Ru(CO)2⁻ + I dissociation channel of electron attachment to an isolated RuI(CO)2 molecule
functional: r²SCAN-D4//ωB97X-D3(BJ)
remark: not checked against measurements
thermochemical threshold at 0 K: 1.45 eV

gas-phase electron-impact dissociative ionization e + W(CO)2(NH3) → W(CO)(NH3)⁺ + CO + 2e
functional: PBE0-D3(BJ)//ωB97X-D3(BJ)
remark: not checked against measurements
thermochemical threshold at 0 K: 8.22 eV

gas-phase dissociative ionization e⁻ + TiCpMe3 → TiMe3⁺ + Cp + 2 e⁻
functional: r²SCAN-D4//ωB97X-D3(BJ)
remark: not checked against measurements
thermochemical threshold at 0 K: 10.49 eV

gas-phase EI fragmentation ScF2 + e⁻ → [ScF]⁺ + F + 2e⁻
functional: B2GP-PLYP-D3(BJ)//ωB97X-D3(BJ)
remark: not checked against measurements
thermochemical threshold at 0 K: 13.07 eV

ionizing electron–WCl2(OH) collision producing WCl2 + OH⁺ + 2e in the gas phase
functional: PBE0-D3(BJ)//ωB97X-D3(BJ)
remark: not checked against measurements; a ground state's spin is unsure
thermochemical threshold at 0 K: 17.71 eV

the gas-phase ion-pair formation e⁻ + In(allyl)Me → InMe⁺ + allyl⁻ + e⁻
functional: CCSD(T)//ωB97X-D3(BJ)
remark: not checked against measurements
thermochemical threshold at 0 K: 7.45 eV

gas-phase dissociative ionization e⁻ + TeCl(OEt) → Te(OEt) + Cl⁺ + 2 e⁻
functional: ωB97M-V//ωB97X-D3(BJ)
remark: not checked against measurements
thermochemical threshold at 0 K: 15.72 eV

electron-impact ion-pair formation from gas-phase Sn(SiH3)2 yielding Sn(SiH3)⁺ and SiH3⁻
functional: B2GP-PLYP-D3(BJ)//ωB97X-D3(BJ)
remark: not checked against measurements
thermochemical threshold at 0 K: 8.08 eV

gas-phase EI fragmentation AlH2(AsH3) + e⁻ → [AlH(AsH3)]⁺ + H + 2e⁻
functional: PBE0-D3(BJ)//ωB97X-D3(BJ)
remark: not checked against measurements
thermochemical threshold at 0 K: 9.28 eV

gas-phase ion-pair formation e⁻ + TeH(OEt) → TeH⁻ + OEt⁺ (rearranged) + e⁻
functional: ωB97M-V//ωB97X-D3(BJ)
remark: not checked against measurements
thermochemical threshold at 0 K: 6.23 eV

reaction AlBr3(CO)(g) + e⁻ → AlBr2(CO)⁻(g, weakly bound fragment complex) + Br(g)
functional: B2GP-PLYP-D3(BJ)//ωB97X-D3(BJ)
remark: not checked against measurements
thermochemical threshold at 0 K: 2.13 eV

gas-phase dissociative ionization e⁻ + AlH(NEtMe) → AlH⁺ + NEtMe + 2 e⁻
functional: B2GP-PLYP-D3(BJ)//ωB97X-D3(BJ)
remark: not checked against measurements
thermochemical threshold at 0 K: 10.61 eV

the gas-phase dissociative ionization e⁻ + MoO2(NEt2) → MoO2⁺ + NEt2 + 2 e⁻
functional: B2GP-PLYP-D3(BJ)//ωB97X-D3(BJ)
remark: not checked against measurements; spin-contaminated
thermochemical threshold at 0 K: 12.64 eV

ion-pair production in the gas phase (e + CH3I → CH2I⁺ + H⁻ + e)
functional: B2GP-PLYP-D3(BJ)//ωB97X-D3(BJ)
remark: not checked against measurements
thermochemical threshold at 0 K: 12.00 eV

the gas-phase dissociative ionization e⁻ + Mo(CO)4(NMe3) → Mo(CO)3(NMe3)⁺ + CO + 2 e⁻
functional: PBE0-D3(BJ)//ωB97X-D3(BJ)
remark: not checked against measurements
thermochemical threshold at 0 K: 8.56 eV

Hf(SiCl3)Cl2⁻ + Cl dissociation channel of electron attachment to an isolated Hf(SiCl3)Cl3 molecule
functional: PBE0-D3(BJ)//ωB97X-D3(BJ)
remark: not checked against measurements
thermochemical threshold at 0 K: 3.26 eV

gas-phase EI fragmentation IrH2F + e⁻ → [IrH2]⁺ + F + 2e⁻
functional: CCSD(T)//ωB97X-D3(BJ)
remark: not checked against measurements
thermochemical threshold at 0 K: 12.79 eV

gas-phase EI fragmentation GaF(OH)2 + e⁻ → [Ga(OH)2]⁺ + F + 2e⁻
functional: ωB97M-V//ωB97X-D3(BJ)
remark: not checked against measurements
thermochemical threshold at 0 K: 13.07 eV

gas-phase electron-impact dissociative ionization e + PH2(NH2) → PH2⁺ + NH2 + 2e
functional: ωB97M-V//ωB97X-D3(BJ)
remark: not checked against measurements
thermochemical threshold at 0 K: 12.95 eV

the gas-phase ion-pair formation e⁻ + CF3OCF=CF2 → CF3OCFCF⁺ + F⁻ + e⁻, parent molecule: perfluoro(methyl vinyl ether)
functional: B2GP-PLYP-D3(BJ)//ωB97X-D3(BJ)
remark: not checked against measurements; a ground state's spin is unsure
thermochemical threshold at 0 K: 11.51 eV

the gas-phase dissociative ionization e⁻ + SiF3I → SiF2I + F⁺ + 2 e⁻
functional: CCSD(T)//ωB97X-D3(BJ)
remark: not checked against measurements
thermochemical threshold at 0 K: 24.12 eV

Cl⁺ fragment ion production via e⁻ + Si(SiH3)Cl → Si(SiH3) + Cl⁺ + 2e⁻ in the gas phase
functional: ωB97M-V//ωB97X-D3(BJ)
remark: not checked against measurements
thermochemical threshold at 0 K: 17.39 eV

the gas-phase dissociative ionization e⁻ + AlMe2(CH2SiMe3) → AlMe(CH2SiMe3) + CH3⁺ + 2 e⁻
functional: PBE0-D3(BJ)//ωB97X-D3(BJ)
remark: not checked against measurements
thermochemical threshold at 0 K: 13.38 eV

gas-phase EI fragmentation HfCl2(NH2) + e⁻ → [HfCl(NH2)]⁺ + Cl + 2e⁻
functional: ωB97M-V//ωB97X-D3(BJ)
remark: not checked against measurements
thermochemical threshold at 0 K: 12.13 eV